Computed values

With DFT-HSE06, we obtain for Y3Sc3Ga2N8 (R3m) a density ρ of 5.661 g/cc, an average nearest-neighbor distance ⟨d$_{NN}$⟩ of 2.270 Å, an a-axis length of 3.255 Å, a unit cell dimension c of 62.62 Å and an average nearest-neighbor distance at the 6-coordinate Ga site of 2.210 Å.

With rVV10+SOC, we obtain for HfSe$_3$TeV (P3m1, #156) a net spin moment of 0.19 μB per atom.

Calculations on Ni$_4$PdPt$_3$ (Pmm2, #25) with AM05 yield a DOS near E$_F$ (about ±0.2 eV) of 1.636 states/eV per atom, a near-E$_F$ spin polarization of -49.59 % and a maximum local spin moment of 0.733 μB.

Calculations on L12 CoPt$_3$ (uniaxial strain ε = -0.5% along [001]) with WC yield a DOS near E$_F$ (about ±0.2 eV) of 1.375 states/eV per atom, a Fermi velocity averaged over the Fermi surface of 3.341 10⁵ m/s, a near-E$_F$ spin polarization of -39.62 %, a maximum local spin moment of 1.871 μB, a magnetocrystalline anisotropy K per atom (K > 0 for an easy axis) of -0.027 meV/atom and a K$_u$ of -0.306 MJ/m³. Measurements on Co0.25Pt0.75 (alloy, disordered fcc, Fm-3m) find a magnetic anisotropy constant of 0.25 MJ/m³ (perpendicular anisotropy energy, (111)-textured 200 Å-class film grown at 200 °C on Pt underlayer). Measurements on unstrained CoPt3 (Cu3Au type, Pm-3m) find an ordered moment of 1.64 μB (for Co, atomically ordered).

Calculations on F$_6$LuW (Fm$\bar{3}$m, #225) with DFT-r2SCAN yield a DOS near E$_F$ (about ±0.2 eV) of 1.743 states/eV per atom, an elastic stiffness c11 of 250.4 GPa, an elastic stiffness c12 of 22.46 GPa and an elastic stiffness c44 of -1.80 GPa.

With DFT-r2SCAN, we obtain for CsBe4Bi3 (P4/mmm) an isotropic shear modulus μ (Hill approximation) of 17.53 GPa, a VRH-averaged elastic modulus E of 44.64 GPa, an elastic stiffness c11 of 81.70 GPa, an elastic stiffness c12 of 7.49 GPa, an elastic stiffness c13 of 18.51 GPa and an elastic stiffness c33 of 47.63 GPa.

With DFT-PBEsol, we obtain for WFe3Si2 (P4/mmm) (at 6 GPa) a DOS near E$_F$ (about ±0.2 eV) of 0.533 states/eV per atom.

Calculations on ScC2 (C2/c) with DFT-r2SCAN yield a bulk modulus K of 108 GPa.

With DFT-r2SCAN, we obtain for chalcopyrite P$_2$SiZn ((001) biaxial strain, ε = -1.6%) an electron band mass of 0.32 m₀. Experimentally, unstrained P2SiZn (I-42d) has an electron mass of 0.4 m_e (single crystal).

With PET-MAD-S 1.6 (machine-learned potential), we obtain for Li$_4$Si$_2$Sr$_3$ (C2/m, #12) (remark: doubtful: it relaxed to a cell whose proportions differ from the given one's by over 8%) an isotropic shear modulus μ (Hill approximation) of 16.95 GPa, a VRH-averaged elastic modulus E of 41.98 GPa, a VRH Poisson's ratio of 0.238, a polycrystalline longitudinal sound velocity of 4.485 km/s, a shear sound speed (polycrystalline) of 2.630 km/s and a Debye temperature from elastic constants of 292.6 K.

Calculations on RbRuS2 (C2/c) (at 4.5 GPa) with TM (remark: doubtful: the average over energy may be far from the value at the Fermi level itself, and can even change the other way) yield a DOS near E$_F$ (about ±0.2 eV) of 0.598 states/eV per atom.

Calculations on Mg2AlO4 (I4/mmm) with DFT-PBEsol yield an enthalpy of formation of -2.37 eV per atom.

Calculations on Mo2ZnC (R-3m) with DFT-PBEsol yield a bulk modulus K of 189 GPa.

With MS-B86bl, we obtain for Al$_5$As$_2$NSb$_2$ (Cm, #8) (at 0.5 GPa) a DOS near E$_F$ (about ±0.2 eV) of 0.070 states/eV per atom.

With MACE-MPA-0 (machine-learned potential), we obtain for wolframite InO$_4$Ta (P2/c, #13) (+1.5% [100]/[010] shear strain) a total energy per atom referenced to zero strain of 0.450 meV/atom and a τ of 0.770 GPa.

Calculations on CdNaS$_2$Tl (P2/c, #13) with PET-MAD-S 1.6 (machine-learned potential) yield a lowest ω$_{opt}$(Γ) (< 0 if imaginary) of -77.45 cm^-1.